DFT results

LAK ΔSCF on r2SCAN geometries gives an O atom (bonded to 3 Al at 1.75 to 1.84 Å; 2.8 Å from the defect's centre; 3.6 Å into the amorphous Al2O3 from the electrode's outer plane) at interstitial O (2.0 Å into the amorphous Al2O3 from the electrode's outer plane) in a stack of amorphous Al2O3 film with TaN(001) top and bottom electrodes and 4.8 × 10¹⁴ cm⁻² of extra oxygen (remark: atoms' shifts narrowly missed their lab check; one small model of the interface; the stack has a lower, rebuilt form; includes a wider rearrangement of the stack; atoms move off their sites) a ΔBE (O 1s, same atom, with defect minus without) of 0.66 eV.